First-principles data

Mn2GeSe4 in I-42m / TASK / magnetic moment: 0.00 μB/atom
intermetallic Fe2CoNi5 in P2/m / DFT (PBEsol) / magnetic moment: 1.26 μB/atom
intermetallic MnFeZn4 in P4/mmm, -0.8% uniaxial strain along [100] / DFT-LDA / magnetic moment: 0.83 μB/atom
intermetallic MoNi2 in Fd-3m, on the lattice of NbNi2 / OFR2 / magnetic moment: 0.09 μB/atom
ScPt2Ni in Cmmm / vdW-DF-cx / magnetic moment: 0.12 μB/atom
CrGeF6 in R-3 / DFT (r2SCAN) / magnetic moment: 0.50 μB/atom
MnFe3Al2 in Cmmm / DFT (PBEsol) / magnetic moment: 0.26 μB/atom
MgTi2Pd3 in P4/mmm, on the lattice of MgSc2Pd3 / LDA+SOC / magnetic moment: 0.01 μB/atom
BaIrSiO6 in P312, -1% uniaxial strain along [11-20] / r2SCAN+rVV10 / magnetic moment: 0.32 μB/atom
intermetallic MnReIr10 in C2/m / DFT (r2SCAN) / magnetic moment: 0.23 μB/atom
intermetallic ScZrCuZn in P4mm / DFT (PBEsol) / magnetic moment: 0.07 μB/atom
MgCrH6 (magnesium chromium hydride) in R-3 / PBEsol+SOC / magnetic moment: 0.26 μB/atom
intermetallic TiRhCuGa in F-43m, on the lattice of TiRhCuSn / revTPSS / magnetic moment: 0.00 μB/atom
intermetallic Mo2Rh3Ni in P-6m2 / DFT (PBEsol) (remark: doubtful) / magnetic moment: 0.06 μB/atom
YMn2Ga2 in I4/mmm / hybrid DFT (HSE06) (remark: not the ground state) / magnetic moment: 1.63 μB/atom
Mn5Si (manganese silicide) in Cmmm, at 6 GPa / DFT (PBEsol) / magnetic moment: 0.48 μB/atom